Simulation summary

Crystal; Space group; System; Method; Result
ordered NbS₀.₇₅Se₁.₂₅; P3m1, no. 156; uniaxially strained by +1.2% along [11̄00]; r²SCAN+rVV10; density of states within about 0.4 eV of the Fermi energy 0.705 states/eV per atom
Sc2PS; P4/mmm; -; TM; density of states within about 0.4 eV of the Fermi energy 0.356 states/eV per atom
V₅NbC₂N₄; Amm2, no. 38; using the Ta₅NbC₂N₄ cell parameters; optB86b-vdW; density of states within about 0.4 eV of the Fermi energy 0.444 states/eV per atom
V₃Se₂; I4/mmm, no. 139; -; vdW-DF-C09; density of states within about 0.4 eV of the Fermi energy 0.776 states/eV per atom
La₂YLuPSbBi₂; Pm, no. 6; -; PBEsol; "density of states within about 0.4 eV of the Fermi energy 0.236 states/eV per atom; Voigt–Reuss–Hill shear modulus 34.42 GPa; Hill-averaged Young's modulus 87.30 GPa; maximum phonon frequency at Γ (simulation cell) 230.4 cm^-1; excess enthalpy over a mechanical mixture of P2/m La₂Y₂PSbBi₂ and P2/m La₂Lu₂PSbBi₂ -1.157 meV per atom; polycrystalline Poisson's ratio ν (Hill average) 0.268"
Co₃NiCu₈; P3̄m1, no. 164; -; HSEsol; "density of states within about 0.4 eV of the Fermi energy 0.281 states/eV per atom; spin polarisation of the electronic states near the Fermi level -18.98 %; largest atomic spin magnetic moment 2.163 Bohr magnetons"
Ca10CuAg; I4/mmm; -; r²SCAN+SOC; density of states within about 0.4 eV of the Fermi energy 0.973 states/eV per atom
NiPt₂Cu₂Ga; P2/m, no. 10; -; optB86b-vdW; density of states within about 0.4 eV of the Fermi energy 0.516 states/eV per atom
SmNi₂P₂; Fmmm, no. 69; -; HSEsol; "density of states within about 0.4 eV of the Fermi energy 0.307 states/eV per atom; largest atomic spin magnetic moment 5.141 Bohr magnetons"
Sr₄Rh₄PbSi₃; I4mm, no. 107; -; PBEsol; "density of states within about 0.4 eV of the Fermi energy 0.549 states/eV per atom; Voigt–Reuss–Hill shear modulus 26.68 GPa; Hill-averaged Young's modulus 63.57 GPa; C11 153.1 GPa; C12 19.65 GPa; C13 24.90 GPa"
AlB2-type NbB2; P6/mmm; -; MS2; density of states within about 0.4 eV of the Fermi energy 0.346 states/eV per atom
Sc₄RuIr₃; Im3̄m, no. 229; -; r²SCAN; "density of states within about 0.4 eV of the Fermi energy 0.292 states/eV per atom; Voigt–Reuss–Hill shear modulus 86.07 GPa; Hill-averaged Young's modulus 221.8 GPa; maximum phonon frequency at Γ (simulation cell) 292.3 cm^-1; excess enthalpy over a mechanical mixture of Pm3̄m ScIr and Pm3̄m ScRu -42.22 meV per atom; polycrystalline Poisson's ratio ν (Hill average) 0.288"
YAl3; R-3m; -; PBEsol; "density of states within about 0.4 eV of the Fermi energy 0.320 states/eV per atom; Voigt–Reuss–Hill shear modulus 66.84 GPa; Hill-averaged Young's modulus 157.8 GPa; C11 171.8 GPa; C12 37.26 GPa; C13 36.94 GPa"
VMoP₂; Pmm2, no. 25; 3/3 SL; PBEsol+SOC; density of states within about 0.4 eV of the Fermi energy 0.509 states/eV per atom
IrCo₂Al₃; P4/mmm, no. 123; -; HSE03; "density of states within about 0.4 eV of the Fermi energy 0.305 states/eV per atom; spin polarisation of the electronic states near the Fermi level -3.83 %; largest atomic spin magnetic moment 0.972 Bohr magnetons"
YRuGeSi₂; Fmm2, no. 42; -; r²SCAN; "density of states within about 0.4 eV of the Fermi energy 0.341 states/eV per atom; maximum phonon frequency at Γ (simulation cell) 458.2 cm^-1"
TaNbMoMn; Imm2, no. 44; -; r²SCAN-L; density of states within about 0.4 eV of the Fermi energy 0.678 states/eV per atom
Pd₃TeSe; R3, no. 146; -; vdW-DF; "density of states within about 0.4 eV of the Fermi energy 0.501 states/eV per atom; excess enthalpy over a mechanical mixture of R32 Pd₃Te₂ and R32 Pd₃Se₂ -4.486 meV per atom"
Mn₄Zn₃GaSi₄; Amm2, no. 38; -; PBEsol; "density of states within about 0.4 eV of the Fermi energy 0.472 states/eV per atom; spin polarisation of the electronic states near the Fermi level -9.71 %; Voigt–Reuss–Hill shear modulus 65.38 GPa; Hill-averaged Young's modulus 169.5 GPa; largest atomic spin magnetic moment 1.924 Bohr magnetons; polycrystalline Poisson's ratio ν (Hill average) 0.296"
SrAu₂AgAl₂; C2/m, no. 12; -; HSE06; density of states within about 0.4 eV of the Fermi energy 0.297 states/eV per atom
Hf₂RuTiO₈; Cmmm, no. 65; -; PBEsol; "density of states within about 0.4 eV of the Fermi energy 0.286 states/eV per atom; spin polarisation of the electronic states near the Fermi level -91.78 %; largest atomic spin magnetic moment 1.421 Bohr magnetons"
Ag₄CuAu₃Sb₄; I4̄2m, no. 121; -; TPSS; density of states within about 0.4 eV of the Fermi energy 0.318 states/eV per atom
TaWB₂; C2, no. 5; -; MS0; density of states within about 0.4 eV of the Fermi energy 0.315 states/eV per atom
CoNiTe₄; P2₁/c, no. 14; -; vdW-DF-cx; density of states within about 0.4 eV of the Fermi energy 0.666 states/eV per atom